Simulation summary

[PBEsol] rock-salt AgCl(001) slab, 21.8 Å film: ionization potential (IP) = 5.34 eV; vs experimental value: AgCl (Fm-3m): ionisation energy 6 eV (photoemission threshold)
[PBEsol] NaSi2(001) slab (P4_132), 6.4 Å film: ionization potential (IP) = 4.13 eV
[PBE+D3(BJ)] MgZnO2 (R-3m), (10-10) surface, 4.3 Å film: ionization potential (IP) = 3.61 eV
[PBE] ordered In0.5Ga0.5P(11-20) slab (P3m1), 8.1 Å film: ionization potential (IP) = 5.43 eV
[optB88-vdW] Ga2AlAs2Sb (P3m1), (11-20) surface, 4.2 Å film: ionization potential (IP) = 5.21 eV
[PBEsol] wurtzite CdTe(10-10) slab, 7.9 Å film: ionization potential (IP) = 5.18 eV; vs experimental value: CdTe (F-43m): ionisation energy 5.8 eV
[PBE] MgSnAs2 (R3m), (11-20) surface, 6.5 Å film: ionization potential (IP) = 5.01 eV
[PBEsol+D3(BJ)] B3 AlP(110) slab, 11.6 Å film: ionization potential (IP) = 5.94 eV
[optB88-vdW] ordered In0.5Ga0.5S (P6_3mc), sheet, 1 layer (remark: doubtful): ionization potential (IP) = 6.50 eV
[r2SCAN] SnPtSe4(110) slab (Imma), 10.9 Å film: ionization potential (IP) = 5.75 eV
[PBE] T2-MgAl2C2(10-11) slab, 10.5 Å film: ionization potential (IP) = 3.61 eV
[r2SCAN] Be2BiI(11-20) slab (P3m1), 6.2 Å film (remark: doubtful: the cells may differ in a second way, such as a distortion that only some of them made, so their differences needn't come from the stated change): ionization potential (IP) = 4.25 eV
[PBEsol] ordered Mg0.25Cd0.25Zn0.5Te(010) slab (Cm), 11.0 Å film: ionization potential (IP) = 5.34 eV
[PBEsol] LuInAsCl, neutral V(Cl) center in a sheet, 36-atom cell (remark: doubtful): ionization potential (IP) = 3.69 eV
[PBE] Si3CGe2 (I-4m2), (100) surface, 3.6 Å film: ionization potential (IP) = 4.27 eV
[LDA] BN (P-6m2), sheet, 1 layer: ionization potential (IP) = 6.21 eV